{"formula": "wurtzite ZnO", "sg": "P63mc", "case": "Al on Zn's site next to a vacancy of Zn, charge 0, spin 1/2, about C1 symmetry, nucleus: Zn with 4 O at 1.97 to 1.98 Å, 4.81 Å from the atom with the most spin", "xc": "DD-PBE0 on HSE06 geometries", "remark": "the isotropic part lacks core polarization", "isotropic hyperfine coupling constant of ⁶⁷Zn [MHz]": -1.74, "⁶⁷Zn anisotropic hyperfine constant b (A∥ = a + 2b) [MHz]": 0.35}